First-principles data

compound	symmetry	case	method	remark	result
MnZn3Se4	P-43m	-	r2SCAN meta-GGA	-	calculated density 4.995 g/cm^3; mean nearest-neighbour distance 2.506 Å; lattice constant a 5.734 Å; average distance from Zn to its 4 nearest neighbors 2.501 Å
monoclinic InAlSe3	Cc, No. 9	-	r2SCAN meta-GGA	-	calculated density 4.565 g/cm^3; mean nearest-neighbour distance 2.408 Å; lattice constant a 6.991 Å; lattice parameter b 12.07 Å; cell parameter along the c axis 7.011 Å; lattice angle β of the conventional cell 111.3 °
hexagonal MnNi	P-6m2, No. 187	-	r2SCAN meta-GGA	not the ground state; doubtful	calculated density 9.103 g/cm^3; mean nearest-neighbour distance 2.438 Å; lattice constant a 2.438 Å; cell parameter along the c axis 4.027 Å; avg. NN distance at the Ni site (12 neighbors) 2.447 Å
KHClI	Pm	at 8 GPa	r2SCAN meta-GGA	-	calculated density 3.735 g/cm^3; mean nearest-neighbour distance 1.974 Å; shortest K–X distance (X in the first shell) 3.001 Å; longest center-to-vertex distance in the K coordination polyhedron 3.353 Å; volume strain εV -39.33 %
Ni4Bi3PTe4	P3m1	-	r2SCAN+rVV10	-	calculated density 8.528 g/cm^3; mean nearest-neighbour distance 2.460 Å; lattice constant a 7.684 Å; cell parameter along the c axis 5.343 Å; average distance from P to its 3 nearest neighbors 2.244 Å; average distance from Bi to its 3 nearest neighbors 2.669 Å
Ta2NbWMo2	Cmmm	-	r2SCAN meta-GGA	-	calculated density 13.77 g/cm^3; mean nearest-neighbour distance 2.782 Å; lattice constant a 4.556 Å; lattice parameter b 13.66 Å; cell parameter along the c axis 3.219 Å; avg. NN distance at the Mo site (14 neighbors) 2.973 Å
hexagonal ZnNi2Cu3	P6/mmm, No. 191	-	r2SCAN meta-GGA	-	calculated density 8.243 g/cm^3; mean nearest-neighbour distance 2.410 Å; lattice constant a 4.616 Å; cell parameter along the c axis 4.077 Å; avg. NN distance at the Zn site (6 neighbors) 2.665 Å
TaAl2	P6/mmm	-	r2SCAN meta-GGA	-	calculated density 8.107 g/cm^3; mean nearest-neighbour distance 2.647 Å; lattice constant a 4.478 Å; cell parameter along the c axis 2.771 Å; avg. NN distance at the Ta site (14 neighbors) 2.910 Å